Simulation summary

At the PET-OMat-S (machine-learned potential) level, CuAl2Se4 (I-42m) shows a C44 of 27.08 GPa, a Poisson's ratio (Voigt–Reuss–Hill average) of 0.249, a vL (polycrystal) of 3.791 km/s, a polycrystalline shear wave velocity of 2.192 km/s and an elastic Debye temperature θD of 251.5 K.

At the MACE-MPA-0+D3(BJ) (machine-learned potential) level, RbGeVCl6 (P312) shows a C44 of 7.39 GPa, a Poisson's ratio (Voigt–Reuss–Hill average) of 0.322, a vL (polycrystal) of 2.998 km/s, a polycrystalline shear wave velocity of 1.536 km/s and an elastic Debye temperature θD of 164.9 K.

According to DFT-PBEsol, RbBrF (I4/mmm) has a C44 of 4.20 GPa, a Poisson's ratio (Voigt–Reuss–Hill average) of 0.325, a vL (polycrystal) of 2.908 km/s, a polycrystalline shear wave velocity of 1.482 km/s and an elastic Debye temperature θD of 166.4 K.

At the EAM (force field) level, Ti2WCo (Cmmm) shows a C44 of 99.76 GPa, a Poisson's ratio (Voigt–Reuss–Hill average) of 0.332, a vL (polycrystal) of 5.282 km/s, a polycrystalline shear wave velocity of 2.650 km/s and an elastic Debye temperature θD of 353.8 K.

According to PET-OMat-S (machine-learned potential), NiCu8 (I4/mmm) has a C44 of 83.47 GPa, a Poisson's ratio (Voigt–Reuss–Hill average) of 0.339, a vL (polycrystal) of 4.984 km/s, a polycrystalline shear wave velocity of 2.460 km/s and an elastic Debye temperature θD of 362.8 K.

At the SevenNet-0 (machine-learned potential) level, Co4Ga3Al (P4/mmm) shows a C44 of 96.39 GPa, a Poisson's ratio (Voigt–Reuss–Hill average) of 0.351, a vL (polycrystal) of 5.794 km/s, a polycrystalline shear wave velocity of 2.775 km/s and an elastic Debye temperature θD of 406.8 K.

According to hybrid DFT (HSE06), BeZn2Se3 (P3m1) has a C44 of 30.38 GPa, a Poisson's ratio (Voigt–Reuss–Hill average) of 0.282, a vL (polycrystal) of 4.771 km/s, a polycrystalline shear wave velocity of 2.629 km/s and an elastic Debye temperature θD of 315.6 K.

According to rigid-ion Morse (force field), 9R-barium metasilicate has a C44 of 49.84 GPa, a Poisson's ratio (Voigt–Reuss–Hill average) of 0.300, a vL (polycrystal) of 6.277 km/s, a polycrystalline shear wave velocity of 3.352 km/s and an elastic Debye temperature θD of 482.7 K.

At the DFT-PBEsol level, MnFe4Al3 (P4/mmm) shows a C44 of 163.5 GPa, a largest local magnetic moment (spin contribution) of 1.785 μB, a Poisson's ratio (Voigt–Reuss–Hill average) of 0.250, a vL (polycrystal) of 7.390 km/s, a polycrystalline shear wave velocity of 4.265 km/s and an elastic Debye temperature θD of 630.0 K.

At the SevenNet-0 (machine-learned potential) level, Ta8Pb (I4/mmm) shows a C44 of 27.44 GPa, a highest zone-center phonon frequency of the computed cell of 135.8 cm⁻¹, a Poisson's ratio (Voigt–Reuss–Hill average) of 0.432, a vL (polycrystal) of 3.443 km/s, a polycrystalline shear wave velocity of 1.193 km/s and an elastic Debye temperature θD of 152.0 K.

At the PET-OMAD-S (machine-learned potential) level, Y5RhAu4 (P4/mmm) shows a C44 of 35.74 GPa, a Poisson's ratio (Voigt–Reuss–Hill average) of 0.341, a vL (polycrystal) of 3.676 km/s, a polycrystalline shear wave velocity of 1.807 km/s and an elastic Debye temperature θD of 216.6 K.

According to SevenNet-l3i5+D3(BJ) (machine-learned potential), Sr2CN2F2 (P-3m1) has a C44 of 12.35 GPa, a Poisson's ratio (Voigt–Reuss–Hill average) of 0.342, a vL (polycrystal) of 4.753 km/s, a polycrystalline shear wave velocity of 2.330 km/s and an elastic Debye temperature θD of 302.7 K.

At the PET-OMat-S (machine-learned potential) level, CoPt3 (P4/mmm) shows a C44 of 85.92 GPa, a Poisson's ratio (Voigt–Reuss–Hill average) of 0.327, a vL (polycrystal) of 4.091 km/s, a polycrystalline shear wave velocity of 2.074 km/s and an elastic Debye temperature θD of 283.6 K.

At the PET-MAD-S 1.6 (machine-learned potential) level, ZrPdIn5 (P4/mmm) shows a C44 of 22.54 GPa and a Poisson's ratio (Voigt–Reuss–Hill average) of 0.365.

At the PET-OMAD-S (machine-learned potential) level, SrSiV2O8 (P-3) (remark: doubtful: the cell is unstable against strain in DFT) shows a C44 of 31.12 GPa, a Poisson's ratio (Voigt–Reuss–Hill average) of 0.302, a vL (polycrystal) of 6.145 km/s, a polycrystalline shear wave velocity of 3.275 km/s and an elastic Debye temperature θD of 460.3 K.

At the SevenNet-l3i5 (machine-learned potential) level, La2Ru3Ni (R-3m) shows a C44 of 19.44 GPa and a Poisson's ratio (Voigt–Reuss–Hill average) of 0.461.

According to PET-MAD-S 1.6 (machine-learned potential), Ba8Ca (I4/mmm) has a C44 of 9.32 GPa, a Poisson's ratio (Voigt–Reuss–Hill average) of 0.256, a vL (polycrystal) of 2.000 km/s, a polycrystalline shear wave velocity of 1.146 km/s and an elastic Debye temperature θD of 95.58 K.

At the MACE-MPA-0 (machine-learned potential) level, Ti4MnTe4 (I4/m) shows a C44 of 40.45 GPa, a highest zone-center phonon frequency of the computed cell of 184.1 cm⁻¹, an enthalpy of mixing ΔH_mix from the I4/m end members Ti5Te4 and Mn5Te4 of -33.09 meV per atom and a Poisson's ratio (Voigt–Reuss–Hill average) of 0.334.

At the PET-OMat-S (machine-learned potential) level, FePt3Ni3 (R3m) shows a C44 of 64.33 GPa, a Poisson's ratio (Voigt–Reuss–Hill average) of 0.327, a vL (polycrystal) of 4.663 km/s, a polycrystalline shear wave velocity of 2.364 km/s and an elastic Debye temperature θD of 332.7 K.

At the PET-OMAD-S (machine-learned potential) level, In3Ga2P5 (I-4m2) shows a C44 of 45.08 GPa, a Poisson's ratio (Voigt–Reuss–Hill average) of 0.287, an empirical-model Hv of 5.217 GPa, a vL (polycrystal) of 5.034 km/s, a polycrystalline shear wave velocity of 2.750 km/s and an elastic Debye temperature θD of 320.1 K.

According to MACE-MPA-0 (machine-learned potential), Ir3CuAl4 (P4/mmm) has a C44 of 117.1 GPa, a Poisson's ratio (Voigt–Reuss–Hill average) of 0.317, a vL (polycrystal) of 5.494 km/s, a polycrystalline shear wave velocity of 2.843 km/s and an elastic Debye temperature θD of 398.1 K.

According to MACE-MPA-0 (machine-learned potential), Co2PdNi4 (R-3m) has a C44 of 87.54 GPa, a Poisson's ratio (Voigt–Reuss–Hill average) of 0.295, a vL (polycrystal) of 5.984 km/s, a polycrystalline shear wave velocity of 3.226 km/s and an elastic Debye temperature θD of 472.4 K.

At the PET-OMat-S (machine-learned potential) level, Hf3Mn3GaSb2 (P-62m) shows a C44 of 10.32 GPa, a highest zone-center phonon frequency of the computed cell of 235.0 cm⁻¹, a Poisson's ratio (Voigt–Reuss–Hill average) of 0.460, a vL (polycrystal) of 3.711 km/s, a polycrystalline shear wave velocity of 1.016 km/s and an elastic Debye temperature θD of 129.1 K.

According to Stillinger-Weber (force field), CdHg3Se2Te2 (R3m) has a C44 of 16.29 GPa, a Poisson's ratio (Voigt–Reuss–Hill average) of 0.329, a vL (polycrystal) of 3.048 km/s, a polycrystalline shear wave velocity of 1.540 km/s and an elastic Debye temperature θD of 164.0 K.